The nearest metal to an H on metal at an O vacancy holding one H (charge -1; with two electrons trapped on metals) in a-InGaZnO4 cooled at a rate of 3 × 10¹² K/s was studied in HSE06 ΔSCF on r²SCAN geometries (remark: not checked against measurements; a learned potential made the glass; some sites may ionize in a larger cell; most sites are probably less stable than at charge +1), where its scatter (1σ) of the core-level In 3d binding-energy shift (over 6 sites where that is In) equals 0.33 eV.

Within LAK ΔSCF on r²SCAN geometries, the nearest metal to an H on metal at an O vacancy holding one H (charge +1) in amorphous In-Ga-Zn oxide (In:Ga:Zn = 10:1:1) (remark: not checked against measurements; a learned potential made the glass) is found to have a scatter (1σ) of the core-level In 3d binding-energy shift (over 15 sites where that is In) of 0.17 eV.

The nearest metal to an H on metal at an O vacancy holding one H (charge -1; with two electrons trapped on metals) in amorphous indium-zinc oxide (2:1 In:Zn) was studied in HSE06 ΔSCF on r²SCAN geometries (remark: not checked against measurements; a learned potential made the glass; most sites may ionize in a larger cell; some sites aren't minima in HSE06; some sites include a lasting rearrangement of the glass; most sites are probably less stable than at charge +1), where its scatter (1σ) of the core-level In 3d binding-energy shift (over 12 sites where that is In) equals 0.21 eV and its scatter (1σ) of the core-level Zn 2p binding-energy shift (over 8 sites where that is Zn) equals 0.13 eV.

Within HSE06 ΔSCF on r²SCAN geometries, the nearest metal to an H on metal at an O vacancy holding two H (charge +2) in amorphous mixed oxide of indium, gallium and zinc in the atomic proportions 5:1:3 (remark: not checked against measurements; a learned potential made the glass; some sites include a lasting rearrangement of the glass) is found to have a scatter (1σ) of the core-level In 3d binding-energy shift (over 5 sites where that is In) of 0.30 eV.

Within r²SCAN ΔSCF, the metal atom (of those within 4 Å) whose 1s level changes most at an O vacancy (charge +2) in amorphous mixed oxide of indium, gallium and zinc in the atomic proportions 3:1:2 (remark: not checked against measurements; a learned potential made the glass; some sites aren't minima in HSE06; some sites include a lasting rearrangement of the glass) is found to have a scatter (1σ) of the core-level In 3d binding-energy shift (over 17 sites where that is In) of 0.22 eV.